Computed values

## monoclinic Cu₃POSe₃(110) in Cm, no. 8, half a layer of Se termination above Cu, from the bulk band edges
HSE06 hybrid DFT results
electron affinity: 4.31 eV

## monoclinic Ba₂P₇Br(100) in P2₁/m, no. 11, Ba termination above Br, from the bulk band edges
r2SCAN+rVV10 results
electron affinity: 2.25 eV

## monoclinic SrGe(PO₄)₂(001) in C2/m, no. 12, half a layer of Sr termination above O, from the bulk band edges
r2SCAN meta-GGA results
electron affinity: -0.80 eV

## monoclinic MgMn₂O₄(11-1) in Cm, no. 8, half a layer of Mg termination above 2 O, from the bulk band edges
r2SCAN+U results
electron affinity: 3.83 eV